formula  symmetry  case  theory  N(E) within ~0.2 eV of E_F [states/eV per atom]
monoclinic SnGa2Te4  No. 12  lattice parameters set to Ga2GeTe4 values  DFT (PBEsol)  0.338
Nb4C2SiSn  P-6m2  -  MS2  0.482
orthorhombic Al3ZrHf2  No. 65  -  HISS  0.500
LaFe2P2  I4/mmm  at 6 GPa  r2SCAN+rVV10  0.651